Within rVV10, the Bi<sub>Se</sub> defect (site 5 of 6) in ordered WSe<sub>1.5</sub>Te<sub>0.5</sub> [P1] (1 in 12) is found to have an energy of substitution of 2.27 eV.

Within OFR2, the Cd<sub>Pd</sub> defect in Rh-Pd compound Rh<sub>7</sub>Pd [Fm-3m] (1 in 4) (remark: doubtful: it includes the strain energy of another functional's geometry) is found to have an energy of substitution of 0.23 eV.